Computed values

Task: estimate the r²SCAN result for Sc3Ru3Sn2Si in P-62m.
Answer: unscreened free-electron (Drude) plasma energy 2.81 eV, minimum Drude plasma frequency over polarization directions 0.58 eV, lowest plasmon frequency 17.82 eV, fraction of incident sunlight absorbed by an opaque specimen 46 %, light transmittance τ<sub>v</sub> of a 10 nm layer 25 % and hyperbolic window width 0.31 eV